First-principles data

With r2SCAN meta-GGA, we obtain for molybdenum aluminum boride (Mo2AlB2) (P4/mbm, #127) a density of 7.38 g cm⁻³, an E_coh per atom of 5.94 eV atom⁻¹ and a density of states at the Fermi level of 0.451 per eV per atom.
Calculations on Zr2VO5(PO4) (Aem2, #39) with DFT (PBEsol) yield an atomic volume of 14 Å³ per atom.
With r2SCAN, of the electrons alone, we obtain for BiZrSbS5 (Cm, #8) a double refraction of 1.091 and a refractive index (RI) of 3.220.
Calculations on WSeBr4 (I4, #79) with r2SCAN+D4 yield a density of 4.97 g cm⁻³ and a decomposition energy (negative if stable) of 18 meV per atom.
With r2SCAN meta-GGA, we obtain for intermetallic ThIr2Al (R-3m, #166) a density of 14.80 g cm⁻³, an E_coh per atom of 6.95 eV atom⁻¹ and a density of states at the Fermi level of 0.488 per eV per atom.
With mBJ, we obtain for RbNbS2 (R3m) a calculated minimum direct gap minus fundamental gap with the modified Becke–Johnson potential of 0.31 eV.
Calculations on CuTh3PO5 (P3m1) (temperature: 300) with Boltzmann equation in r2SCAN yield a directionally averaged lattice thermal conductivity κ_L at room temperature from the r2SCAN phonon BTE of 7.20 W/mK, a lowest directional κ_L at room temperature (r2SCAN) of 1.93 W/mK, a lattice thermal conductivity anisotropy κ_max/κ_min at room temperature (r2SCAN) of 5.1, a r2SCAN average phonon linewidth-to-frequency ratio at room temperature of 2.1 % and an off-diagonal share of the lattice thermal conductivity at room temperature from r2SCAN Boltzmann transport of 4 %.
With r2SCAN meta-GGA, we obtain for NASICON-type RbZr2(PO4)3 a density of 3.42 g cm⁻³, a decomposition energy (negative if stable) of -45 meV per atom and an E_coh per atom of 6.10 eV atom⁻¹. Measurements on it find a density of 3.51 g/cm³ (single crystal, directly measured density).
Calculations on LiHCl2 (Pmn21) with r2SCANh yield an atomic volume of 17 Å³ per atom.
With r2SCAN+rVV10, we obtain for KSn(OH)3 (R3, #146) an E_form of -1.3 eV atom⁻¹.
Calculations on intermetallic Ta2CuBe3 (R-3m, #166) with r2SCAN meta-GGA yield a density of 10.49 g cm⁻³, an E_coh per atom of 5.36 eV atom⁻¹ and a density of states at the Fermi level of 0.611 per eV per atom.
With Boltzmann equation in r2SCAN, we obtain for zircon-type YAsO4 (temperature: 300) an orientationally averaged κ_lat at room temperature from r2SCAN of 13.4 W/mK, a minimum over directions of the lattice thermal conductivity κ_l at room temperature from r2SCAN Boltzmann transport of 11.11 W/mK, a max-to-min anisotropy ratio of the phonon thermal conductivity at room temperature from r²SCAN BTE calculations of 1.61, a ⟨Γ/ω⟩ (phonon BTE, r2SCAN, 300 K) of 1.2 % and an off-diagonal share of the lattice thermal conductivity at room temperature from r2SCAN Boltzmann transport of 3 %.